Computed values

Q: What does r2SCAN molecular dynamics give for the recoil ejection of HfF3 from the surface of rearranged form of fluorinated monoclinic HfO2(-111), with F, then modified (O replaced by 2 F: 0.8 per nm²) (single trajectory, recoil energy 9.752 eV, whole HfF3 group kicked along the outward surface normal, 3 Hf–F bonds to the surface, group's Hf atom 1.07 Å below the topmost atom, 1.31 nm² cell, 0 K) (remark: may be off, as the trajectory didn't conserve energy well)?
A: The net restoring force F acting on the recoiling HfF3 at 20.04 fs is 3.24 eV/Å, the net restoring force F acting on the recoiling HfF3 at 38.04 fs is 3.08 eV/Å, the net restoring force F acting on the recoiling HfF3 at 62.04 fs is 2.11 eV/Å, the net restoring force F acting on the recoiling HfF3 at 86.04 fs is 1.35 eV/Å, the net restoring force F acting on the recoiling HfF3 at 110.04 fs is 0.89 eV/Å and the net restoring force F acting on the recoiling HfF3 at 137.04 fs is 0.65 eV/Å.